Calculated properties

Crystal & Space group & Method & Result \\
\hline
Ag3PO4 & P-43m & AM05 & density of states within about 0.2 eV of the Fermi energy 0.084 states/eV per atom \\
Cr$_{8}$Re & I4/mmm & TPSS & density of states within about 0.2 eV of the Fermi energy 0.801 states/eV per atom \\
cubic Laves phase Co$_{2}$Ti & - & TM & density of states within about 0.2 eV of the Fermi energy 1.388 states/eV per atom \\
FeMg$_{2}$Pt$_{3}$ & P4/mmm & SOGGA & density of states within about 0.2 eV of the Fermi energy 0.761 states/eV per atom; DOS spin polarization near E$_{F}$ -58.37 %; highest spin moment of any atom 3.119 μB \\